| Formula | System | Theory | Remark | Thermodynamic charge-state transition energy (+1/-1) from the valence band top of In0.5Ga0.5As [eV] | Thermodynamic charge-state transition energy (0/-1) from the valence band top of In0.5Ga0.5As [eV] |
|---|---|---|---|---|---|
| an O vacancy with added Cl near the interface of Al2O3 on As-terminated In0.5Ga0.5As(001) | 1.0 Å into the amorphous Al2O3 from interface 1, the upper As-terminated (001) face of In0.5Ga0.5As against Al2O3 | DFT (r2SCAN) | one site in one model; one charge is only metastable; the glass itself may hold the carrier; the defect moves or rebonds away from this site; includes a wider rearrangement of the stack; the same calculation in HSE06 missed its lab check | 0.41 | 0.20 |